Q: What does RPBE give for Fe2Co3Ni3 (space group P-4m2)?
A: The D(E) averaged from about 0.2 eV below to about 0.2 eV above EF is 0.792 states/eV per atom, the spin polarization ratio near the Fermi energy is -60.30 % and the maximum atom-resolved spin moment is 2.811 μ_B.